DFT-r2SCAN predicts that tetragonal Au₅As (space group P4/mmm) has an ε2 at 0.5 eV excluding the intraband (Drude) term of 34, an ε2 at 0.75 eV excluding the intraband (Drude) term of 59, an ε2 at 1 eV excluding the intraband (Drude) term of 58, an ε2 at 1.25 eV excluding the intraband (Drude) term of 32, an ε2 at 1.5 eV excluding the intraband (Drude) term of 24 and an ε2 at 2 eV excluding the intraband (Drude) term of 11.

DFT-r2SCAN gives SrCu9Sn4 (space group I4/mcm) a Sr 4d PDOS at EF (states/eV/Sr atom) of 0.36, a Cu 3d PDOS at EF (states/eV/Cu atom) of 0.053, a Sn 5s PDOS at EF (states/eV/Sn atom) of 0.019 and a Sn 5p PDOS at EF (states/eV/Sn atom) of 0.22.

r2SCAN+rVV10 predicts that monoclinic Rb₆I₅Br (space group C2/m) has a Bader volume averaged over Rb sites of 30.6 Å³, a Bader volume averaged over I sites of 63.9 Å³ and a Bader volume averaged over Br sites of 51.8 Å³.

r2SCAN+rVV10 predicts that triclinic C₁₃H₁₇BrCl₂N₂OPtS (space group P-1) has a Bader partial charge averaged over N sites of -1.32 e, a Bader partial charge averaged over H sites of 0.09 e, a Bader partial charge averaged over Pt sites of 0.46 e, a Bader partial charge averaged over C sites of 0.14 e, a Bader partial charge averaged over O sites of -1.35 e and a Bader partial charge averaged over S sites of 1.41 e.

r2SCAN+rVV10 shifted to the HSE06 gap predicts that trigonal KBaLaBr₆ (space group P-31c) has a photon energy at which the direct absorption coefficient reaches 1 μm⁻¹ of 5.75 eV, a calculated onset–gap separation (E_onset − E_gap) of 0.19 eV, a photon energy at which the direct absorption coefficient reaches 10 μm⁻¹ of 5.89 eV, an absorption coefficient at 589 nm from direct transitions of 0.00 per μm and a η_max of an ideal 0.5 μm thick solar cell (direct transitions only) of 0.0 %.

DFT-r2SCAN gives tetragonal GdOCl (space group P4/nmm) a Bader partial charge averaged over Gd sites of 2.14 e, a Bader partial charge averaged over O sites of -1.35 e and a Bader partial charge averaged over Cl sites of -0.79 e.

DFT-r2SCAN gives monoclinic Ca₂AlSi (space group P2₁/m) a volume per atom of 26.1 Å³ per atom.

r2SCAN+rVV10 predicts that Cs3NaTh2Se6 (space group C2/m) has a magnitude of CQ(Th) of 546 MHz and a max. NQR freq. (Th) of 163 MHz.